Simulation summary

crystal & symmetry & method & result & expt. \\
\hline
La2MoH6 & Fm-3m & r²SCANh & calculated least direct gap 1.38 eV; density 5.78 g/cm³ & - \\
Ca4AsBr5 & C2/m, #12 & HSEsol & calculated least direct gap 2.65 eV; density 3.44 g/cm³; energy above competing phases 2 meV/atom & - \\
Cs2GaAlH4 & Pmma, #51 & DFT-HSE06 & calculated least direct gap 1.30 eV & - \\
CdI2-type vanadium(II) chloride & - & DFT-HSE06 & calculated least direct gap 4.35 eV; density 2.68 g/cm³ & density 3.09 g/cm³ (hexagonal) \\